DFT (r2SCAN) predicts that a neutral Sn-on-Mn antisite in Co$_2$MnSn in P4/mmm, No. 123 (32-atom supercell) has a near-Fermi-level density of states (DOS, window half-width ≈ 0.4 eV) of 0.563 states/eV per atom, a DOS spin polarization near E$_F$ of -5.75 %, a total spin moment per cell of 38.66 μB and a highest spin magnetic moment among all atomic sites of 3.554 μB.
DFT (r2SCAN) predicts that a neutral Mn-on-Fe antisite in Co$_4$FeMn$_3$ in P4/mmm, No. 123 (32-atom supercell) has an average outward relaxation of the first-neighbor shell around the defect of 0.022 Å and a maximum displacement of a host atom from its unrelaxed position of 0.022 Å.
r2SCAN+rVV10 predicts that Fe substituting for Ni in CaNi3Cu2 in P6/mmm (1 in 18) has a near-Fermi-level density of states (DOS, window half-width ≈ 0.4 eV) of 0.784 states/eV per atom, a DOS spin polarization near E$_F$ of -33.62 %, a total spin moment per cell of 6.86 μB and a highest spin magnetic moment among all atomic sites of 3.068 μB.
HSE03 predicts that Ca$_2$GaIn$_3$Pt$_2$ in Cm, No. 8 has a near-Fermi-level density of states (DOS, window half-width ≈ 0.4 eV) of 0.353 states/eV per atom.
DFT-PBEsol gives Cs$_2$F$_6$FeRb in Fm$\bar{3}$m, No. 225 a highest spin magnetic moment among all atomic sites of 4.041 μB.
vdW-DF3-opt2 gives the (11-20) surface of SrCaAu2Ga2 in P-3m1 (9.1 Å film) a work function φ of 3.56 eV.
MACE-MPA-0 (machine-learned potential) gives a neutral interstitial N atom in C$_5$Nb$_2$Ti$_3$ in R$\bar{3}$m, No. 166 (40-site supercell, all Δμ = 0 relative to the elemental phases) an E$_{form}$ of 2.33 eV.
DFT (LDA) predicts that Bi substituting for Sb in Ca5Sb3 in P63/mcm (1 in 12) (remark: doubtful: it includes the strain energy of another functional's geometry) has an energy of substitution of 0.38 eV.
vdW-DF3-opt1 predicts that the (100) surface of Sc4Ge2O in I4/mmm (10.3 Å film) has a work function φ of 3.47 eV.
optB88-vdW gives a W atom occupying a Ta lattice site in HfK$_3$O$_9$Ta$_2$ in P$\bar{3}$m1, No. 164 (1 out of 6) a near-Fermi-level density of states (DOS, window half-width ≈ 0.4 eV) of 0.345 states/eV per atom.
DFT-PBEsol predicts that AsGa$_2$In$_2$N$_3$(010) surface in Cm, No. 8 (8.5 Å thick film) has an ionisation energy of 4.85 eV.
PET-OMAD-S (machine-learned potential) predicts that S$_5$TeZn$_6$ in C2, No. 5 has a ΔE$_f$ of -0.73 eV per atom.